{"formula": "monoclinic Ba3Sc2Bi4", "sg": "C2/m, monoclinic", "case": "neutral Bi vacancy (VBi) (6-fold site), 27-atom host supercell", "xc": "r2SCAN meta-GGA", "largest displacement magnitude among host-lattice atoms [Å]": 0.373}
{"formula": "monoclinic Ga2AlB2P5(010) slab", "sg": "Cm, monoclinic", "case": "thickness t = 3.5 Å", "xc": "DFT-LDA", "ionisation energy [eV]": 5.80}
{"formula": "triclinic In2AlSb3", "sg": "P1, triclinic", "case": "substitutional Zn impurity at the Al site (ZnAl), sublattice concentration 1/6", "xc": "r2SCAN meta-GGA", "density of states N(E) averaged over approximately EF ± 0.4 eV [states/eV per atom]": 0.374}
{"formula": "orthorhombic Y2Sc6SbAs7", "sg": "Imm2, orthorhombic", "xc": "r2SCAN meta-GGA", "ΔH_mix relative to YSc3Sb4 (Cmmm) and YSc3As4 (Cmmm) [meV atom⁻¹]": 22.97}
{"formula": "trigonal Ge2Bi2Se5", "sg": "P-3m1, trigonal", "case": "two-dimensional (2D) nanosheet, 2-layer stack", "xc": "GW (G0W0@r2SCAN)", "theoretical band-gap energy [eV]": 0.69}
{"formula": "Ca3ZnTa4N4O8", "sg": "P-42m", "xc": "HSE06 hybrid DFT", "mean atomic volume [Å3/atom]": 11.9}
{"formula": "monoclinic Pd8Bi3P", "sg": "Cm, monoclinic", "xc": "r2SCAN meta-GGA", "density [g/cc]": 11.57, "average nearest-neighbour interatomic distance [Å]": 2.580, "lattice parameter a [Å]": 17.45, "b lattice parameter [Å]": 3.550, "cell parameter along the c axis [Å]": 6.992, "conventional unit cell angle β [deg]": 90.72}
{"formula": "orthorhombic KSrNb2O6", "sg": "Cmmm, orthorhombic", "xc": "AM05", "density of states N(E) averaged over approximately EF ± 0.4 eV [states/eV per atom]": 0.178}
{"formula": "Mg6PtAg2", "sg": "P-3m1", "case": "(10-11) surface, 11.0 Å film", "xc": "HSE06 hybrid DFT", "work function Φ [eV]": 3.29}
{"formula": "Ag4Al3", "sg": "Cm", "case": "(010) surface, 5.9 Å film", "xc": "HSE06 hybrid DFT", "theoretical band-gap energy [eV]": 0.00}
{"formula": "Sc10Sb3Te3", "sg": "P-62m", "case": "Lu substituting for Sc (next to 3 Sb, 2 Sc and 3 Te), 1 in 20", "xc": "r2SCAN meta-GGA", "density of states N(E) averaged over approximately EF ± 0.4 eV [states/eV per atom]": 0.749}
{"formula": "monoclinic YC(010) slab", "sg": "C2/m, monoclinic", "case": "thickness t = 7.0 Å", "xc": "HSE12s", "theoretical band-gap energy [eV]": 0.00}
{"formula": "YPt3Ga4", "sg": "P4/mmm", "case": "neutral Pt vacancy (8-fold site), 32-atom cell, from the pure elements", "xc": "DFT (PBEsol)", "formation energy [eV]": 2.05}
{"formula": "monoclinic ZrSn3Te8", "sg": "P2/m, monoclinic", "xc": "r2SCAN+D3(BJ)", "theoretical band-gap energy [eV]": 0.00}
{"formula": "KNbO3", "sg": "R-3", "case": "(10-11) surface, 9.1 Å film", "xc": "MS0", "theoretical direct band gap [eV]": 4.426}
{"formula": "tetragonal MgPd5Al4", "sg": "P4/mmm, tetragonal", "xc": "DFT (PBEsol)", "theoretical band-gap energy [eV]": 0.00}
{"formula": "monoclinic Ti2Ru5Al3", "sg": "P2/m, monoclinic", "xc": "PET-OMat-S (machine-learned potential)", "mean atomic volume [Å3/atom]": 14.0}
{"formula": "alpha-HGaO2", "sg": "Pnma", "case": "(010) surface, 5.9 Å film", "xc": "DFT (PBEsol)", "EA [eV]": 4.45}
{"formula": "SrTe2", "sg": "I4/mcm", "case": "(100) surface, 13.8 Å film", "xc": "r2SCAN+SOC", "EA [eV]": 3.63}
{"formula": "trigonal SnNi2S3", "sg": "P-3m1, trigonal", "xc": "SevenNet-l3i5 (machine-learned potential)", "mean atomic volume [Å3/atom]": 18.0}
{"formula": "cubic BaZrO3", "sg": "Pm-3m", "xc": "HSE06 hybrid DFT", "incompressibility [GPa]": 165}
{"formula": "rhombohedral InB4N4P", "sg": "R3m, rhombohedral", "case": "neutral P vacancy (VP), 40-atom host supercell", "xc": "WC", "density of states N(E) averaged over approximately EF ± 0.4 eV [states/eV per atom]": 0.127}
{"formula": "orthorhombic Ir5Rh4(001) slab", "sg": "Immm, orthorhombic", "case": "thickness t = 11.4 Å", "xc": "HISS", "density of states N(E) averaged over approximately EF ± 0.2 eV [states/eV per atom]": 0.862}
{"formula": "tetragonal Pt4Pd4Bi(100) slab", "sg": "I4/mmm, tetragonal", "case": "thickness t = 16.9 Å", "xc": "r2SCAN meta-GGA", "density of states N(E) averaged over approximately EF ± 0.2 eV [states/eV per atom]": 1.058}